Computed values

With PBEsol+DMFT, we obtain for MnSn2 in I4/mcm a largest lasting moment of a d shell in the paramagnet of 3.025 μB and a largest instantaneous moment of a d shell of 3.300 μB.

With PBEsol+DMFT, we obtain for V2MnSn5Si in C2 a largest lasting moment of a d shell in the paramagnet of 2.912 μB and a largest instantaneous moment of a d shell of 3.215 μB.

Calculations on spinel Co3Se4 in Fd-3m with PBEsol+DMFT yield a largest lasting moment of a d shell in the paramagnet of 0.508 μB, a largest instantaneous moment of a d shell of 1.565 μB and a mass enhancement of the quasiparticles of 1.504.

Calculations on Ta3NbC4 in Fmm2 with PBEsol+DMFT yield a largest lasting moment of a d shell in the paramagnet of 0.124 μB, a largest instantaneous moment of a d shell of 1.658 μB and a mass enhancement of the quasiparticles of 1.022.

Calculations on a 2D sheet of NbSe2Cl2 (uniaxial strain of -1% in the sheet plane, transverse to the shortest primitive vector) with PBEsol+DMFT yield a largest lasting moment of a d shell in the paramagnet of 0.000 μB and a largest instantaneous moment of a d shell of 1.578 μB.

Calculations on Ta7Pd6 in R-3m with PBEsol+DMFT yield a largest lasting moment of a d shell in the paramagnet of 0.026 μB, a largest instantaneous moment of a d shell of 0.839 μB and a mass enhancement of the quasiparticles of 1.012.

With PBEsol+DMFT, we obtain for CsFeSb in P4/nmm (at a pressure of 4 GPa) a largest lasting moment of a d shell in the paramagnet of 1.318 μB, a largest instantaneous moment of a d shell of 2.157 μB and a mass enhancement of the quasiparticles of 2.766.

With PBEsol+DMFT, we obtain for SnVMoS6 in P3m1 (at a pressure of 1 GPa) a largest lasting moment of a d shell in the paramagnet of 0.731 μB, a largest instantaneous moment of a d shell of 1.889 μB and a mass enhancement of the quasiparticles of 1.599.

With PBEsol+DMFT, we obtain for WMo2O6 in C222 a largest lasting moment of a d shell in the paramagnet of 0.467 μB, a largest instantaneous moment of a d shell of 1.669 μB and a mass enhancement of the quasiparticles of 1.358.

With PBEsol+DMFT, we obtain for NbCoSe2 in P-4m2 (+3.6% isotropic strain within the (001) plane) a largest lasting moment of a d shell in the paramagnet of 0.557 μB, a largest instantaneous moment of a d shell of 1.726 μB and a mass enhancement of the quasiparticles of 1.696.

With PBEsol+DMFT, we obtain for FeRhPt in P4/nmm a largest lasting moment of a d shell in the paramagnet of 2.292 μB and a largest instantaneous moment of a d shell of 2.658 μB.

Calculations on orthorhombic chromium monoboride with PBEsol+DMFT yield a largest lasting moment of a d shell in the paramagnet of 0.203 μB, a largest instantaneous moment of a d shell of 1.870 μB and a mass enhancement of the quasiparticles of 1.252.